1. non-crystalline In–Ga–Zn oxide with [In]:[Ga]:[Zn] = 10:1:1, O atom (bonded to 3 In and 1 Ga; 3.79 Å from the defect) at an O vacancy with one H 3.1 Å away (charge -1; as H on metal; the missing O was bonded to 4 In; the metals nearest to the vacant site are In at 1.7 Å, In at 1.9 Å, In at 2.2 Å, In at 3.1 Å and In at 3.7 Å): r²SCAN (remark: such values missed their lab check; a learned potential made the glass; it may ionize in a larger cell; metals trap two of the electrons, and in HSE06 such forms are almost never as stable as charge +1) C_Q(¹⁷O) -2.02 MHz, asymmetry η<sub>Q</sub> of the quadrupole coupling tensor 0.85